Crystal  Space group  Case  Functional  Remark  Result
KLaTe2  R-3m  neutral La-on-K antisite, 28-atom cell, from the pure elements  DFT (PBE)  -  formation energy 0.37 eV
cubic Si$_4$Ge$_3$C  P$\bar{4}$3m  neutral vacancy on the C sublattice, 32-atom cell, from the pure elements  MACE-MPA-0 (machine-learned potential)  -  formation energy 0.08 eV
trigonal ordered WS$_{1.75}$Se$_{0.25}$  P3m1  Sb replacing Se, 1 in 4  PBE+D3(BJ)  doubtful: the moment doesn't fit the electron count, so bands are partly filled on this k-mesh  calculated widest gap near the Fermi level 0.684 eV; calculated gap between filled and empty levels 0.000 eV
monoclinic AlIn$_3$Ga$_2$P$_2$Sb$_4$  C2  -  PBE0  doubtful: it includes the strain energy of another functional's geometry  energy of mixing from In2GaPSb2 and Al2GaPSb2 in the I-4m2 structure 0.033 meV/atom
monoclinic Na$_2$CoRuO$_4$ (010)  C2/m  7.6 Å film  DFT (PBE)  -  density of states within about 0.2 eV of the Fermi level 0.440 states/eV per atom; spin polarisation near the Fermi level -58.29 %; largest spin moment on one atom 2.480 μB
cubic Li$_3$PO$_4$  P$\bar{4}$3n  Pb replacing Li, 1 in 12  RPBE  -  net spin moment of the cell 1 μB; largest spin moment on one atom 0.159 μB
monoclinic ordered GaP$_{0.5}$Sb$_{0.5}$  Cm  -  MACE-MPA-0 (machine-learned potential)  -  volume 25.1 Å³ per atom
TiVO4  P-421m  (100) surface, 6.8 Å film  DFT (PBEsol)  -  calculated band gap 0.00 eV
hexagonal HfMoN$_2$ (11$\bar{2}$0)  P$\bar{6}$m2  5.5 Å film  DFT (PBE)  -  density of states within about 0.2 eV of the Fermi level 0.256 states/eV per atom
filled skutterudite LaFe$_4$P$_{12}$  -  neutral P-on-Fe antisite defect, 34-atom cell, from the pure elements  DFT (PBE)  -  formation energy 2.60 eV
monoclinic GaAl$_5$P$_2$As$_4$ (010)  Cm  12.0 Å film  DFT (PBE)  -  electron affinity 4.25 eV
monoclinic ordered WSe$_{0.5}$Te$_{1.5}$  C2/m  2D sheet, 1 layer  rev-vdW-DF2  doubtful  electron affinity 3.92 eV
HfSnO4  Pmma  -  DFT (PBE)  -  density 3.331 g/cm³; mean distance to the nearest neighbour 1.938 Å; lattice constant a 6.312 Å; lattice constant b 6.369 Å; lattice constant c 8.959 Å; mean distance from Sn to its 4 nearest neighbours 1.941 Å
tetragonal CaBiS$_2$F  P4/nmm  2D sheet, 1 layer  PBEsol+D3(BJ)  -  ionization potential 4.97 eV
tetragonal SnCO$_4$ (100)  I$\bar{4}$  4.8 Å film  HSE06@PBE  -  calculated band gap 3.70 eV
orthorhombic Mg$_5$ZnO$_6$  Amm2  -  DFT (PBEsol)  -  calculated widest gap near the Fermi level 2.078 eV; calculated gap between filled and empty levels 2.078 eV